Simulation summary

At the PBE0@PBE level, AlNaSSe(11-20) (R3m) (t<sub>film</sub> = 9.0 Å) shows an ionization energy of 5.8 eV. According to r²SCAN, a Ga<sub>Si</sub> center (next to 2 Ni, 1 Pd and 4 Pt) in Ni<sub>3</sub>Pd<sub>2</sub>Pt<sub>3</sub>Si<sub>4</sub> (Pm) (site fraction 1/8) has a substitution energy of 0.4 eV.